Simulation summary

isolated system of one neutral phosphorus atom and one neutral vanadium atom, lowest state identified, spin-unrestricted SCF by scalar-relativistic r2SCAN => net number of unpaired spins at a separation of 1.8 Å 2
hydrogen-terminated silicon (100)-(2×1) with one hydrogen atom at each end of every dimer, band of the rock of CH3 bonded to C (mixed with the C-C stretch of CH2 bonded to C and Si; C-C stretch of CH3 bonded to C; the higher in wavenumber of 2 such; one mode per cell) at the reacting site after the step Si-H* + Si(nPr)(OMe)3 → Si-Si(nPr)(OMe)2* + MeOH, cell area 1.2 nm² by DFT-PBEsol (remark: not checked against measurements; the product may have lower forms) => I$_{IR}$ per cell (E ⊥ surface) 1.5 km/mol
amorphous InGaZnO$_{4}$ generated with a cooling rate of 270 K/ps, O atom (bonded to 2 Ga and 1 Zn; 3.04 Å from the defect) at an O vacancy holding one H (charge -1; as H on metal; the missing O was bonded to 2 In and 2 Ga; nearest metals Ga at 1.8 Å, Ga at 2.3 Å, In at 2.5 Å, Zn at 3.4 Å and In at 3.5 Å) by DFT-r2SCAN (remark: such values missed their lab check; a learned potential made the glass; the structure isn't a minimum in HSE06; it may ionize in a larger cell; metals trap two of the electrons, and in HSE06 such forms are almost never as stable as charge +1; includes a lasting rearrangement of the glass) => ¹⁷O quadrupole coupling constant (C_Q) 5.04 MHz, electric field gradient asymmetry parameter 0.82
the Σ3 (11 11 -7)/(-1 -1 17)[1-10] asymmetric tilt grain boundary in fcc Al by DFT-PBEsol (remark: not checked against measurements; a lower structure may exist) => W$_{sep}$ 1.85 J/m2
baddeleyite-type HfO$_{2}$, interstitial Ir atom, overall spin moment 0 μB when the defect charge is +3, 1 μB when it is +2 by HISS (remark: a lower electronic state was found; an unsure charge correction; from an extrapolated curve; such barriers missed their lab check, and real ones can be far lower) => classical thermal barrier for electron capture from the 1D configuration-coordinate model, starting charge state +3 0.26 eV
gas-phase ion-pair formation e⁻ + guan → CH3CHNC(N(CH3)2)NCH(CH3)2⁺ + CH3⁻ + e⁻, parent molecule: the neutral radical of the N,N'-diisopropyl-2-dimethylamidoguanidinato ligand by ωB97M-V//ωB97X-D3(BJ) (remark: not checked against measurements) => thermodynamic threshold (T = 0 K) 8.16 eV
amorphous form of Ga$_{2}$O$_{3}$, O atom (bonded to 4 Ga at 1.91 to 2.04 Å), undefected host, quenched structure no. 3 by r2SCAN with semicore states (remark: such values missed their lab check; a learned potential made the glass) => ¹⁷O quadrupole coupling constant (C_Q) 2.24 MHz
an extra O atom in amorphous WSi2, mean over cells, without zero-point energy by PBEsol on rescaled r2SCAN geometries (remark: not checked against measurements; the glass itself settled at a site, which makes this unsure; a learned potential made the glass) => lowest site solution energy per atom referenced to gaseous O$_{2}$ in its triplet state -2.86 eV
RhSi [P21/c], r2SCAN structure, axes a < b < c by r2SCAN + SOC + Boltzmann transport with a constant mean free path (remark: not checked against measurements) => orbital MR (B ⊥ I, Bλ = 100 T nm, three-axis average) 1.0 %, orbital MR (B ⊥ I, Bλ = 1000 T nm, three-axis average) 69 %, longitudinal Lorentz-force magnetoresistance Δρ/ρ$_{0}$ (three-axis mean, B × mean free path = 100 T nm) 0.11 %, longitudinal Lorentz-force magnetoresistance Δρ/ρ$_{0}$ (three-axis mean, B × mean free path = 1000 T nm) 2.7 %
gaseous Ru(CO)3(PF3), name: tricarbonyl(trifluorophosphine)ruthenium by ωB97M-V//ωB97X-D3(BJ) (remark: not checked against measurements) => vertical IE 8.29 eV, adiabatic ionisation potential (AIP) 7.25 eV, vertical electron affinity EA_v 1.51 eV, adiabatic electron affinity (EA_a) 1.99 eV, anion VDE 2.61 eV
amorphous Al$_{2}$O$_{3}$ with 7.2 OH/nm², reaction O-H* + MoO2Cl2 → O-MoO2Cl* + HCl at a full inhibitor layer of butylamine (bound by BuNH2 + OH* → C4H10N* + H2O; 3.6 per nm²), less one molecule per cell,, 1.11 nm² supercell, gas pressure 10 Pa by transition-state theory on ωB97M-V//r2SCAN+rVV10 (remark: not checked against measurements; an unconfirmed saddle; one patch of a glass that a learned potential made; the separated products may be too high; the slab has a lower form; with estimated vibrations) => common logarithm of the net per-site reaction rate in s⁻¹ at 250 °C, competition from other reactions ignored 3.7, common logarithm of the net per-site reaction rate in s⁻¹ at 400 °C, competition from other reactions ignored 2.8, common logarithm of the net per-site reaction rate in s⁻¹ at 550 °C, competition from other reactions ignored 2.2
tetragonal (P42/nmc) ZrO2 with Ba on 3.12% of the cation sites and Ta on 6.25% of the cation sites, stress-free, one quasi-random Zr29Ta2BaO64 cell by DFT-r2SCAN (remark: the same calculation in r2SCAN+rVV10 missed its lab check; the tetragonal cell is distorted, and is tetragonal only on average) => average low-frequency dielectric constant at constant strain 52.0, lowest eigenvalue of the clamped static dielectric tensor 19.6, second-largest principal static permittivity at constant strain 64.2, largest principal low-frequency dielectric constant, clamped (fixed strain) 72.1
amorphous In-Zn oxide (In:Zn = 1:3), Zn atom (bonded to 3 O and 1 H; to 4 O without the defect; 1.79 Å from the defect) at an O vacancy holding one H (charge +1; as H on metal; the missing O was bonded to 1 In and 3 Zn; nearest metals Zn at 1.9 Å, Zn at 2.0 Å, In at 2.3 Å, Zn at 2.4 Å and Zn at 3.1 Å) by DFT-r2SCAN (remark: such values missed their lab check; a learned potential made the glass) => C_Q(⁶⁷Zn) 22.7 MHz, electric field gradient asymmetry parameter 0.54
polar orthorhombic (Pca21) Hf0.5Zr0.5O2 with Ca on 3.12% of the cation sites and compensating vacancies on 1.56% of the O sites, (111) film at -2% biaxial strain, one quasi-random Zr16Hf15CaO63 cell, uniform polarization reversal with oxygen crossing the cation planes, through Pbcm by DFT-r2SCAN (remark: the same calculation in r2SCAN+rVV10 missed its lab check; real films switch at far lower fields) => E$_{c}$,int from the path's maximum slope, forward direction 16.8 MV/cm, intrinsic coercive field from the maximum slope of the switching path, backward 18.9 MV/cm
the gas-phase reaction RhCl(cod) → Rh(cod) + Cl, cod: 1,5-cyclooctadiene by a collision-limit estimate on ωB97M(2)//PBE0-D3(BJ) (remark: not checked against measurements) => maximum possible log10 k∞ at 200 °C, k∞ in s⁻¹ -28.3, maximum possible log10 k∞ at 300 °C, k∞ in s⁻¹ -20.4, maximum possible log10 k∞ at 400 °C, k∞ in s⁻¹ -14.8
SiO$_{2}$ film on the Si(110) substrate, Si atom (bonded to 1 H at 1.70 Å and 4 Si at 2.33 to 2.54 Å; bonded to the added H; 6.8 Å into the Si from the interface) at interstitial H (charge -1; 8.2 Å into the Si from the interface) in a stack by DFT-HSE06 (remark: one small model of the interface) => IAO partial charge on Si in the ground state 0.07 e
gas-phase reaction SeF2 + NH3 → SeF(NH2) + HF by PBE0-D3(BJ) => magnitude of the imaginary vibrational frequency at the first-order saddle point 761 cm^-1, N···H separation in the TS structure for the bond undergoing scission 1.263 Å, Se···F separation in the TS structure for the bond undergoing scission 2.256 Å, r‡(F···H), forming 1.124 Å, r‡(Se···N), forming 2.000 Å
Zn and Ti co-doped wurtzite GaN (16.7% and 16.7% of cation sites, respectively), (0001) film, -2% biaxial strain, one Ga$_{32}$Zn$_{8}$Ti$_{8}$N$_{48}$ SQS by r2SCAN+rVV10 => volume per cation 22.51 Å^3, c/a 1.671, ū (cell-averaged internal parameter) 0.3721, mean biaxial stress (tension positive) -7.9 GPa
Cu [Fm-3m], Mo-C pair (Mo on Cu's site and interstitial C), 108-site supercell by DFT-r2SCAN (remark: not checked against measurements; only an order of magnitude, with no vibrational entropy) => log10 of the equilibrium association constant K = [XY]/([X][Y]) in dilute solution at 100 °C (pair and free-solute concentrations per host atom) 18.1, log10 of the equilibrium association constant K = [XY]/([X][Y]) in dilute solution at 400 °C (pair and free-solute concentrations per host atom) 10.4
amorphous In-Ga-Zn-O (In:Ga:Zn = 5:1:6), H atom (neighbours In at 1.85 Å (which has 5 O), In at 2.13 Å (5 O); nearest O at 2.71 and 2.74 Å) at an O vacancy holding one H (charge +1; as H on metal; the missing O was bonded to 3 In; nearest metals In at 2.1 Å, In at 2.3 Å, In at 2.6 Å, In at 2.9 Å and In at 3.3 Å) by LAK on r2SCAN geometries (remark: such values missed their lab check, which had only other elements; a learned potential made the glass) => nuclear quadrupole coupling constant C_Q of ²H 0.055 MHz, electric field gradient asymmetry parameter 0.10
SiHCH$_{3}$ on CsCl-structured RuSi(110), mixed Ru/Si termination by rev-vdW-DF2 => shortest Si-Ru distance (adsorbate Si, surface Ru) 2.31 Å, shortest Si(adsorbate)–Si(surface) bond length 2.45 Å, shortest H-Ru distance (adsorbate H, surface Ru) 1.70 Å, length of the C–H bond in the adsorbed state 1.10 Å, length of the C–Si bond in the adsorbed state 1.87 Å, length of the Si–H bond in the adsorbed state 1.80 Å
bare WC(0001), ending in W, reaction MoCl5 → MoCl4* + Cl* at a full inhibitor layer of aniline (bound by aniline → C6H6N* + ½ H2; 3.4 per nm²), 0.88 nm² supercell by r2SCAN+rVV10 (remark: not checked against measurements; from a constrained structure, not a true saddle; the top may be a constrained point on the way into the layer) => transition-state energy relative to the separated reactants -1.59 eV
Mg$_{2}$BaGe$_{2}$ [I4/mmm, no. 139], DFT-r2SCAN optimised crystal structure by r2SCAN + SOC => ρλ along the a axis at constant λ 65.0 ×10⁻¹⁶ Ω m², ρ₀λ product along c (constant mean free path approximation) 60.7 ×10⁻¹⁶ Ω m², resistivity × mean free path (constant MFP, based on direction-averaged conductivity) 63.5 ×10⁻¹⁶ Ω m²
H-transfer step from adsorbed CH$_{3}$C(O)$_{2}$CHC(CH)O to the Ru(10$\bar{1}$5) surface, CH$_{3}$C(O)$_{2}$CHC(CH)O* → CH$_{3}$C(O)$_{2}$CC(CH)O* + H* by rev-vdW-DF2 (remark: not checked against measurements) => ΔE of reaction with adsorbates at infinite separation -0.30 eV